DFT results

With M08-SO, we obtain for K2RbH2F [I4/mmm] (-0.75% (001) biaxial strain) a computed smallest direct gap of 6.807 eV.

Calculations on NbHfLaO6 [P-31c] (+1% (0001) biaxial strain) with LDA (VWN) yield a computed smallest direct gap of 3.741 eV.

With DD-r2SCANH, we obtain for TlY2RbS4 [P-6m2] (lattice parameters set to RbY2TlSe4 values) a computed smallest direct gap of 4.000 eV.

Calculations on CsIF6 [R-3m] with DD-RSH-CAM yield a computed smallest direct gap of 7.994 eV.

With optB88-vdW, we obtain for MgSiF6 [Fm-3m] a computed smallest direct gap of 7.189 eV.

With HSE, we obtain for Mg4CsPAs2 [P4/mmm] a computed smallest direct gap of 1.998 eV, a hole effective mass (harmonic mean over directions) of 0.949 mₑ, a Hill shear modulus of 19.74 GPa, an E_VRH of 48.44 GPa, a c11 of 84.95 GPa and a c12 of 14.53 GPa.

Calculations on Cd4Cl3FAt4 [I-42m] with WC yield a computed smallest direct gap of 0.574 eV.

Calculations on AuCs4HCl2 [P2/m] ([010] axis strained by +1.5%, remaining dimensions unchanged) with HSE yield a computed smallest direct gap of 3.321 eV, a strain energy of 0.500 meV/atom and a stress along the uniaxial loading direction (positive for tension) of 0.241 GPa.